Computed values

crystal, symmetry, case, functional, formation energy [eV/atom]
NaCu2O2, Pnma, -, r²SCAN+rVV10, -1.02
La4Co4O11, "P1, triclinic", -, r²SCAN+U, -2.55
CuCr2O7, C2/c, -, r²SCAN+U, -1.43
NaCoGeO4, "C2/m, monoclinic", spin-paired calculation, r²SCAN, -1.51